Task: estimate the TPSSh result for ordered PbZnS0.5TeSe0.5 [Pm].
Answer: theoretical minimum direct energy gap 1.612 eV

Q: What does r2SCAN+rVV10 give for Al7As4Sb3 [R3m]?
A: The theoretical minimum direct energy gap is 0.940 eV.

Task: estimate the vdW-DF-cx result for InGa3P3As [R3m] (-1.5% biaxial strain in the (0001) plane, other dimensions held).
Answer: theoretical minimum direct energy gap 0.476 eV

Q: What does MN12-SX give for Ga5AlSb5As [P3m1]?
A: The theoretical minimum direct energy gap is 0.585 eV.

Task: estimate the PBEsol result for NaLuO2 [P63/mmc] (-1% uniaxial strain along [1-100]).
Answer: theoretical minimum direct energy gap 3.416 eV

Q: What does HSE06 give for rock-salt ZnO [Fm-3m] (-0.5% uniaxial strain along [001])?
A: The theoretical minimum direct energy gap is 3.913 eV, the strain energy per atom is 0.109 meV atom⁻¹ and the tension-positive uniaxial stress is -0.718 GPa.
As measured, unstrained ZnO (wurtzite, P63mc) has a band gap of 3.37 eV (bulk).

Task: estimate the DD-r2SCANH result for Cs2RbInF6 [R-3].
Answer: theoretical minimum direct energy gap 11.23 eV

Task: estimate the r²SCAN result for SrGeAs2O8 [C2/m] (on the lattice of BaGeAs2O8).
Answer: theoretical minimum direct energy gap 3.718 eV

Q: What does PBEsol+D3 give for MgSiF6 [Fm-3m]?
A: The theoretical minimum direct energy gap is 7.262 eV.

Task: estimate the HSE06 result for MgPb3Sn2Se6 [P3m1] (+5.4% shear strain between [11-20] and [1-100]) (remark: doubtful: the cells may differ in a second way, such as a distortion that only some of them made, so their differences needn't come from the stated change).
Answer: theoretical minimum direct energy gap 0.447 eV

Task: estimate the r2SCAN+D3(BJ) result for AgNCO [P21/m] (+2% biaxial strain in the (001) plane, other dimensions held).
Answer: theoretical minimum direct energy gap 3.493 eV

Q: What does sX-LDA give for ordered Ba0.5Sr0.25Ca0.25S [P2/m] (+0.75% uniaxial strain along [100])?
A: The theoretical minimum direct energy gap is 2.569 eV, the strain energy per atom is 0.279 meV atom⁻¹ and the tension-positive uniaxial stress is 0.529 GPa.

Task: estimate the HSE06 result for silver tetrathiotungstate (Ag2WS4) [I-42m].
Answer: theoretical minimum direct energy gap 2.489 eV

Task: estimate the SCAN+rVV10 result for ordered HgSn0.25Ge0.75S [P3m1] (on the lattice of Hg4SnPb3S4).
Answer: theoretical minimum direct energy gap 1.375 eV

Q: What does HSE06 give for CsKLi2ZrSe4 [P2]?
A: The theoretical minimum direct energy gap is 3.434 eV.

Q: What does LDA give for Mg2TeO5 [Cmcm]?
A: The theoretical minimum direct energy gap is 2.259 eV.

Q: What does DD-RSH-CAM give for CaO4Br2 [Ccce] (on the lattice of SrO4Br2)?
A: The theoretical minimum direct energy gap is 5.684 eV.

Task: estimate the HSE06 result for ordered In0.2Al0.8As0.2Sb0.8 [R3m] (on the lattice of GaAl4AsSb4).
Answer: theoretical minimum direct energy gap 1.276 eV

Q: What does PBE0 give for InSbS3 [Cmc21] (-2.4% uniaxial strain along [010])?
A: The theoretical minimum direct energy gap is 2.296 eV.

Task: estimate the HSE06 result for InAl2P3 [Pmn21].
Answer: theoretical minimum direct energy gap 1.920 eV

Task: estimate the LDA result for ordered Mg0.5Cd0.5S0.5Te0.5 [R3m].
Answer: theoretical minimum direct energy gap 0.626 eV

Q: What does SOGGA give for BiTeF [P63mc] (-1% biaxial strain in the (0001) plane)?
A: The theoretical minimum direct energy gap is 1.475 eV.

Q: What does GW (G0W0@PBEsol) give for zinc blende beryllium monosulfide (+2% biaxial strain in the (110) plane)?
A: The theoretical minimum direct energy gap is 6.647 eV.

Q: What does PBEsol give for B2NP [P-4m2] (-3% biaxial strain in the (110) plane)?
A: The theoretical minimum direct energy gap is 0.794 eV.